rev-vdW-DF2 gives monoclinic HfS2Se2Sn in Pm, monoclinic a volume of 24.8 Å³/atom.
GGA-PBE predicts that orthorhombic Mg3S3SeZn in Pmm2, orthorhombic (-1% biaxial strain parallel to (001)) has a mean electron effective mass of 0.23 m_e.